Computed values

| Crystal | Symmetry | observed | Theory | Computed smallest direct gap [eV] |
|---|---|---|---|---|
| titanium(IV) oxide(B) | C2/m, #12 | TiO2 (anatase, I41/amd): smallest direct gap 3.5 eV | r²SCAN+rVV10 | 3.377 |